fluorinated wurtzite ZnO(10-10) slab, 11.9 F per nm², surface O atom (bonded to 3 Zn, and to Xe of the adsorbate; 1.4 Å below the adsorbate-free surface's top heavy atom) beside reacted XeF2 (split into FXe (on O) and F (on Zn)), adsorbate coverage of 0.75 per nm² | r²SCAN on r²SCAN+rVV10 geometries (remark: the surface is metastable, as it has a lower form; other products may be lower) | Bader atomic charge q(O) in the electronic ground state: -1.11 e | atoms-in-molecules (AIM) charge on O with the core vacancy present and its charge counted: -0.75 e
OH-terminated m-HfO2(-111) (terminal OH: 2.3 nm⁻², bridging OH: 2.3 nm⁻²), O atom (in C6H15O3Ti; bonded to C and Ti, and to Hf of the surface) of the adsorbed product of the step O-Ti(OiPr)3* + H2O → O-Ti(OH)(OiPr)2* + iPrOH (earlier: Ti(OiPr)4 binds at O-H and loses OiPr as iPrOH), adsorbate coverage of 0.76 per nm² | r²SCAN on r²SCAN+rVV10 geometries (remark: the product may have lower forms) | Bader atomic charge q(O) in the electronic ground state: -1.21 e | atoms-in-molecules (AIM) charge on O with the core vacancy present and its charge counted: -0.73 e | ΔN_Bader of the adsorbate (core-hole state minus ground state, overestimates charge transfer): 0.24
monoclinic zirconia, germanium–titanium defect pair (GeZr–TiZr), q = -2 | r²SCAN | QTAIM charge of a single O atom 4.4 Å away from the defect centre: -1.31 e | QTAIM charge of a single Zr atom 5.2 Å away from the defect centre: 2.67 e | QTAIM charge of a single O atom 6.1 Å away from the defect centre: -1.30 e
alpha-quartz silica, hafnium–sodium defect pair (Hf_Si–Na_i), q = +1 | r²SCAN | QTAIM charge of a single O atom 1.3 Å away from the defect centre: -1.48 e | QTAIM charge of a single O atom 2.2 Å away from the defect centre: -1.44 e | QTAIM charge of a single O atom 2.4 Å away from the defect centre: -1.64 e | QTAIM charge of a single Si atom 2.6 Å away from the defect centre: 3.25 e | QTAIM charge of a single O atom 2.6 Å away from the defect centre: -1.64 e | QTAIM charge of a single O atom 2.7 Å away from the defect centre: -1.44 e
hydroxylated anatase TiO2(001), with 4.7 terminal OH per nm², surface O atom (bonded to H and 2 Ti; 0.9 Å below the adsorbate-free surface's top heavy atom) beside reacted MeSO3H (split into CH3O3S (on Ti) and H (on O)), coverage 0.78 per nm² | r²SCAN on r²SCAN+rVV10 geometries (remark: the real surface's full reconstruction is left out; other products may be lower) | Bader atomic charge q(O) in the electronic ground state: -1.30 e | atoms-in-molecules (AIM) charge on O with the core vacancy present and its charge counted: -0.82 e
β-gallium oxide, carbon–lithium defect pair (CO–LiGa), +2 charge state, on O (CN 3, O–Ga bonds 1.84 to 1.94 Å), O (CN 4, O–Ga bonds 1.87 to 2.07 Å) and Ga (CN 6, Ga–O bonds 1.94 to 2.08 Å) sites | r²SCAN | QTAIM charge of a single O atom 0.7 Å away from the defect centre: -1.30 e | QTAIM charge of a single O atom 2.0 Å away from the defect centre: -1.25 e | QTAIM charge of a single O atom 2.4 Å away from the defect centre: -1.31 e | QTAIM charge of a single Ga atom 2.7 Å away from the defect centre: 1.90 e | QTAIM charge of a single O atom 2.8 Å away from the defect centre: -1.31 e | QTAIM charge of a single Ga atom 2.9 Å away from the defect centre: 1.74 e
cubic yttrium oxide, calcium–germanium defect pair (CaY–GeY), net charge 0, at the Y lattice position having 6 O atoms 2.25 to 2.33 Å away | r²SCAN | QTAIM charge of a single O atom 1.0 Å away from the defect centre: -1.38 e | QTAIM charge of a single O atom 2.6 Å away from the defect centre: -1.41 e | O Bader charge (mean of 2 atoms, 2.7 Å from defect centre): -1.44 e | QTAIM charge of a single O atom 2.9 Å away from the defect centre: -1.46 e | QTAIM charge of a single O atom 3.0 Å away from the defect centre: -1.47 e | QTAIM charge of a single O atom 3.3 Å away from the defect centre: -1.43 e
bare (0001)-oriented slab of hexagonal La2O3, O atom (bonded to Mo, and to La of the surface; one of 2 alike) of intact adsorbed MoO2Cl2, adsorbate coverage of 0.83 per nm² | r²SCAN on r²SCAN+rVV10 geometries (remark: a little less sure, as it converged slowly) | atoms-in-molecules (AIM) charge on O with the core vacancy present and its charge counted: -0.60 e | ΔN_Bader of the adsorbate (core-hole state minus ground state, overestimates charge transfer): 0.28
alpha-quartz germanium dioxide, nitrogen–nitrogen defect pair (NO–NO), q = 0 | r²SCAN | O Bader charge (mean of 2 atoms, 3.6 Å from defect centre): -1.26 e | QTAIM charge of a single O atom 3.8 Å away from the defect centre: -1.26 e | QTAIM charge of a single O atom 4.3 Å away from the defect centre: -1.26 e | QTAIM charge of a single Ge atom 4.8 Å away from the defect centre: 2.52 e | QTAIM charge of a single O atom 5.2 Å away from the defect centre: -1.26 e | QTAIM charge of a single O atom 5.3 Å away from the defect centre: -1.26 e
hydroxylated α-Al2O3(0001) (5.1 terminal OH/nm², 5.1 bridging OH/nm²), surface O atom (bonded to Al, and to Si of the adsorbate; level with the adsorbate-free surface's top heavy atom) beside the adsorbed product of the step O-H* + SiMe3(NMe2) → O-SiMe3* + HNMe2, adsorbate coverage of 0.73 per nm² | r²SCAN on r²SCAN+rVV10 geometries (remark: the product may have lower forms) | Bader atomic charge q(O) in the electronic ground state: -1.64 e | atoms-in-molecules (AIM) charge on O with the core vacancy present and its charge counted: -0.90 e